ZrW2VSi4 [Pm]; AM05; magnetic moment 0.1 Bohr magnetons per atom
CrGeTe3, free-standing 2D crystal, +2.4% biaxial strain in its plane; r2SCAN; magnetic moment 0.6 Bohr magnetons per atom
Ru3VZr2Si3 [Amm2, No. 38], +2% biaxial strain in the (001) plane; PBEsol; magnetic moment 0.1 Bohr magnetons per atom
V3As2Se3 [P-62m, No. 189], +3% shear strain between [0001] and [1-100]; LDA (remark: not the ground state); magnetic moment 0.4 Bohr magnetons per atom
CaLaFeTiO6 [F-43m]; SCAN (remark: doubtful: the run may have ended in a false, metastable or unconverged electronic or spin state); magnetic moment 0.2 Bohr magnetons per atom
ScTm [P-6m2, No. 187]; PBE; magnetic moment 0.3 Bohr magnetons per atom
RuCo [Cmme, No. 67], on the lattice of CoFe; PBEsol; magnetic moment 0.9 Bohr magnetons per atom
H4FeNiO4 [P2/m, No. 10]; HSE06; magnetic moment 0.6 Bohr magnetons per atom
NaMn4O8 [C2/m]; r2SCAN; magnetic moment 1.0 Bohr magnetons per atom
V3W6Co3C2 [Imm2]; PBE; magnetic moment 0.0 Bohr magnetons per atom
CuCo [P-6m2, No. 187], -0.8% biaxial strain in the (11-20) plane; LDA; magnetic moment 0.7 Bohr magnetons per atom
Ni2CoRu [R3m, No. 160], on the lattice of FeCoNi2; PBEsol; magnetic moment 0.5 Bohr magnetons per atom
bcc Fe [Im-3m, No. 229], started as bcc; r2SCAN; magnetic moment 2.6 Bohr magnetons per atom; vs measured: saturation moment per atom = 2.22 μB (from saturation magnetisation)
filled skutterudite Fe4LaAs12; PBE; magnetic moment 0.0 Bohr magnetons per atom; vs measured: saturation moment per atom = 0.00353 μB (filled skutterudite)
AlRuCo2 [Fm-3m, No. 225], on the lattice of Co2FeAl; LAK; magnetic moment 1.2 Bohr magnetons per atom
Pb3NiLu5 [P63/mcm, No. 193]; PBE; magnetic moment 0.0 Bohr magnetons per atom